First-principles data

Formula & Symmetry & Method & Result \\
\hline
orthorhombic Be₂Zn₃Al₅As₅Te₅ & #17 & HSE06 hybrid DFT & theoretical least direct gap 2.19 eV; theoretical band gap with spin-orbit coupling 2.01 eV \\
rhombohedral Os₄SeS₇ & #146 & r2SCAN meta-GGA & volume 15 Å³/atom \\